1. isolated Ir adatom on Cu(110) under 3% biaxial compressive strain: transition-state theory on PBEsol with r2SCAN+rVV10's prefactor (remark: not checked against measurements; the adatom is metastable, as it's lower once it enters or rearranges the surface; the adatom is partly embedded, or the surface buckles under it; the prefactor is assumed, and may be tenfold off; only a scale, as the barrier is under 3 kT) surface exchange rate per path for the adatom at 25 °C 1.5e+12 s⁻¹, surface exchange rate per path for the adatom at 100 °C 1.9e+12 s⁻¹, surface exchange rate per path for the adatom at 250 °C 2.5e+12 s⁻¹, surface exchange rate per path for the adatom at 400 °C 2.9e+12 s⁻¹